Calculated properties

r2SCAN+rVV10 gives the reaction Si-O + H2 → Si-H + H-O of one molecule with one Si-O bond in BPSG dielectric containing three boron and two phosphorus atoms per 14 silicon atoms (represented by Si28B6P4O75) (at one 1.6 Å bond picked for a low transition state, with the attacked Si bonded to 4 O, and the leaving O to 2 Si at an angle of 149° to the bond, in the product) (remark: the glass is a bond-switching model) a d(Si–O) between the attacked and leaving atoms of 2.63 angstrom, a d(Si–H) between the attacked atom and the attacking atom from the molecule of 1.44 angstrom, a distance between the attacking H of the molecule and the transferred H of 2.02 angstrom and a distance between the leaving O and the transferred H of 0.99 angstrom.

r2SCAN+rVV10 gives the reaction Si-O + HF → Si-F + H-O of one molecule with one Si-O bond in organosilica glass (SiCOH) with Si:CH3 = 3:2 (model composition Si27C18O45H54) (at one 1.63 Å bond picked as typical, with the attacked Si bonded to 3 O and 1 C, and the leaving O to 2 Si at an angle of 148° to the bond, in the product) (remark: the glass is a bond-switching model) a d(Si–O) between the attacked and leaving atoms of 3.05 angstrom, an interatomic distance from the attacked Si center to the F of the reacting molecule of 1.60 angstrom, a distance d(F–H) between the molecule's F and the H being transferred of 3.40 angstrom and a distance between the leaving O and the transferred H of 0.97 angstrom.

r2SCAN+rVV10 predicts that the reaction Si-O + H2 → Si-H + H-O of one molecule with one Si-O bond in amorphous SiO2 with one OH group to six Si (modelled as Si36O75H6) (at one 1.62 Å bond picked as typical, with the attacked Si bonded to 4 O, and the leaving O to 2 Si at an angle of 131° to the bond, with the molecule beside it, before it reacts) (remark: the glass is a bond-switching model) has a d(Si–O) between the attacked and leaving atoms of 1.61 angstrom, a d(Si–H) between the attacked atom and the attacking atom from the molecule of 2.93 angstrom, a distance between the attacking H of the molecule and the transferred H of 0.74 angstrom and a distance between the leaving O and the transferred H of 2.78 angstrom.

r2SCAN+rVV10 gives the reaction Si-O + HCl → Si-Cl + H-O of one molecule with one Si-O bond in amorphous SiO2 (at one 1.62 Å bond picked as typical, with the attacked Si bonded to 4 O, and the leaving O to 2 Si at an angle of 142° to the bond, with the molecule beside it, before it reacts) (remark: a learned potential made the glass) a d(Si–O) between the attacked and leaving atoms of 1.61 angstrom, an interatomic distance from the attacked Si center to the Cl of the reacting molecule of 3.85 angstrom, a distance d(Cl–H) between the molecule's Cl and the H being transferred of 1.29 angstrom and a distance between the leaving O and the transferred H of 2.82 angstrom.